monoclinic CdO3Sn2 (C2/m, no. 12), [010] axis strained uniaxially by +1.2% by PET-OMAD-S (machine-learned potential) → strain energy per atom 1.131 meV/atom, σ (uniaxial, tension positive) 1.667 GPa
tetragonal Ba2Cu3LuO6 (P4/mmm, no. 123), +1% (110) biaxial strain by PET-OMat-S (machine-learned potential) → strain energy per atom 1.593 meV/atom, mean in-plane normal stress in the tension-positive convention 1.673 GPa